Task: estimate the r2SCAN+rVV10 result for 4H-SiC(000-1), with one H on each top C atom, after adsorbing 8.1 H per nm² (0.98 nm² cell) (remark: a rebuilt layer, which a real surface needn't reach; from a provisional projection; on the hexagonally stacked one of this polytype's two terraces).
Answer: average ICOHP of the intact Si–C back bonds before surface modification (lifted surface Si bonded to 3 added H) -7.27 eV and mean ICOHP per surviving Si–C back bond on the modified surface (lifted surface Si bonded to 3 of the added H atoms) -6.68 eV